zinc blende SiGe, V$_\text{Ge}$ center, chemically ordered alloy, total spin moment of 1 μ_B in the -1 charge state and 2 μ_B in the -2 charge state
functional: HISS
remark: the same atoms are lower as another defect; the spin is unsure; this method missed its lab check
trap level E$_t$ − E$_v$ (-2/-1): 1.03 eV
trap depth E$_c$ − E$_t$ (-2/-1): 0.32 eV

InGaZnO$_4$ (IGZO) [P2/m, monoclinic], O$_\text{i}$-H$_\text{i}$, ordered-cation model, N↑ − N↓ equivalent to 0 μB at q = +1 and 1 μB at q = 0, q = +1 not in its lowest-energy configuration but a metastable one
functional: HISS
remark: one charge is never the lowest (negative U); this method missed its lab check
trap level E$_t$ − E$_v$ (0/+1): 2.95 eV
trap depth E$_c$ − E$_t$ (0/+1): 1.10 eV

hexagonal gallium(III) nitride, Rh$_\text{Ga}$ center, N↑ − N↓ equivalent to 0 μB at q = +2 and 1 μB at q = +1
functional: HSE06
trap level E$_t$ − E$_v$ (+1/+2): 0.87 eV
trap depth E$_c$ − E$_t$ (+1/+2): 2.34 eV

O on S's site in free-standing monolayer SnS (puckered)
functional: r2SCAN+rVV10
remark: an unsure charge correction; such values missed their lab check
trap level E$_t$ − E$_v$ (0/+2): -0.28 eV
trap depth E$_c$ − E$_t$ (0/+2): 2.15 eV
defect level ε(+2/0) with respect to the vacuum level: -5.23 eV

N-doped amorphous In-Ga-O (one N_O, In:Ga = 1:1), site mean
functional: r²SCAN
remark: a learned potential made the glass; not checked against measurements, and a related check on crystals missed
trap level E$_t$ − E$_v$ (-1/+1): 1.03 eV

interstitial Co in a-SiN:H with 20 at.% H, mean of per-cell minimum-energy sites
functional: PBEsol on r2SCAN geometries
remark: not checked against measurements; the glass is a bond-switching model; the guest binds to a flaw of the glass in some cells; this method may prefer other sites
trap level E$_t$ − E$_v$ (+1/+2): 0.57 eV

paratellurite (tellurium dioxide), Cl$_\text{i}$ center
functional: HSE06
remark: a lower state may be missing; the host's gap may be too narrow; this method missed its lab check
trap level E$_t$ − E$_v$ (-1/+1): 1.43 eV
trap depth E$_c$ − E$_t$ (-1/+1): 2.78 eV

4H-silicon carbide, Zn$_\text{Si}$ center, ground-state configuration in each charge state
functional: HSE06
remark: not checked against measurements
trap level E$_t$ − E$_v$ (-2/-1): 1.32 eV
pressure coefficient of ε(-1/-2) − E$_V$: 2 meV/GPa
pressure coefficient of the depth of the (-1/-2) charge transition level below the conduction band edge: 0 meV/GPa

Cl substitutional at the Bi site of freestanding single-layer BiOCl
functional: r2SCAN+rVV10 with spin–orbit coupling
remark: one charge is never the lowest in HSE06 (negative U); such values missed their lab check
trap level E$_t$ − E$_v$ (-1/0): 1.40 eV
trap depth E$_c$ − E$_t$ (-1/0): 1.45 eV
defect level ε(0/-1) with respect to the vacuum level: -6.34 eV

wurtzite indium(III) nitride, Cl$_\text{N}$ center
functional: DD-RSH-CAM + a hydrogenic model with r2SCAN's band mass
remark: an unsure finite-size correction; this method missed its lab check
trap level E$_t$ − E$_v$ (+1/+2): 0.66 eV
trap depth E$_c$ − E$_t$ (+1/+2): 0.02 eV
trap level E$_t$ − E$_v$ (0/+1): 0.68 eV
trap depth E$_c$ − E$_t$ (0/+1): 0.00 eV

cubic Y2O3 [Ia-3], Ta on Y's site, on the 24d site with 6 O neighbours at a mean 2.28 Å
functional: G0W0 from r2SCAN + r2SCAN relaxation energies
remark: spin-orbit coupling matters here, and is left out; less sure for a partly filled d or f shell; the host's gap may be too narrow; not converged with the cell's size; not checked against measurements
trap level E$_t$ − E$_v$ (0/+2): 4.94 eV

monoclinic HfO2 [P21/c], interstitial Cr
functional: r2SCAN with HSE06 band edges
remark: a lower state may be missing; less sure for a partly filled d or f shell; an unsure finite-size correction; the host's gap may be too narrow
trap level E$_t$ − E$_v$ (+3/+4): 0.85 eV
trap depth E$_c$ − E$_t$ (+3/+4): 4.84 eV
trap level E$_t$ − E$_v$ (+2/+3): 2.16 eV
trap depth E$_c$ − E$_t$ (+2/+3): 3.52 eV